rev-vdW-DF2 predicts that the reaction Co(cyclo[CCHCHCHCH])(CO)2* → Co(CO)2* + cyclo[CCHCHCHCH]* on Co/Si-terminated CoSi2(110) (remark: this method puts whole depositions too far uphill) has a reaction energy (each species adsorbed separately) of 0.25 eV.
optB88-vdW//rev-vdW-DF2 gives the reaction Rh(EtCp)(chd)* + O* → Rh(cyclo[CH2CHCHCHCHCH])(EtCp)* + OH* on Rh(100) (chd: 1,3-cyclohexadiene) (remark: this method puts whole depositions too far uphill; an adsorbate's ring lies on the surface, and has nearly left its metal) a reaction energy (each species adsorbed separately) of -3.36 eV.
rev-vdW-DF2 on r2SCAN+rVV10 geometries predicts that the reaction P=O + HCl → P(Cl)-OH of one molecule with one P=O bond in BPSG (Si<sub>28</sub>B<sub>6</sub>P<sub>4</sub>O<sub>75</sub> model, Si:B:P = 14:3:2) (lowest identified by screening such bonds) (remark: the same calculation in r2SCAN+rVV10 missed its lab check on reaction energies; the glass is a bond-switching model) has a reaction energy (from the free gas and the empty glass, negative if favourable) of 0.26 eV.
RPBE//rev-vdW-DF2 predicts that the reaction AlCpI* → Al(Cp)* + I* on Al-terminated NiAl(100) (remark: this method puts whole depositions too far uphill; an adsorbate's ring lies on the surface, and has nearly left its metal) has a reaction energy (each species adsorbed separately) of -0.32 eV.